Simulation summary

According to PET-MAD-S 1.6+D3(BJ) (machine-learned potential), Ga4TeSeS2 [P3m1] ((0001) plane strained biaxially by -2%) has a lowest zone-center optical phonon frequency (negative if imaginary) of 20.49 cm-1. According to DFT-PBEsol, Ga5AlSb6 [P3m1] has a lowest zone-center optical phonon frequency (negative if imaginary) of 28.47 cm-1. According to DFT (r2SCAN), ordered HgS0.5Se0.5 [P-4m2] has a lowest zone-center optical phonon frequency (negative if imaginary) of 14.21 cm-1. At the SevenNet-0 (machine-learned potential) level, Lu2NbVO8 [I-4] shows a lowest zone-center optical phonon frequency (negative if imaginary) of 94.85 cm-1. According to SevenNet-0 (machine-learned potential), TaNbC2 [P-6m2] has a lowest zone-center optical phonon frequency (negative if imaginary) of 146.3 cm-1. According to DFT-PBEsol, ordered Si0.5Ge0.5 [Pmna] ((001) plane strained biaxially by -3%) has a lowest zone-center optical phonon frequency (negative if imaginary) of 64.23 cm-1. At the PET-OMat-S (machine-learned potential) level, Li2VCo3O8 [R3m] shows a lowest zone-center optical phonon frequency (negative if imaginary) of 191.4 cm-1. According to DFT-PBEsol, HfC [P6_3mc] has a lowest zone-center optical phonon frequency (negative if imaginary) of 72.51 cm-1.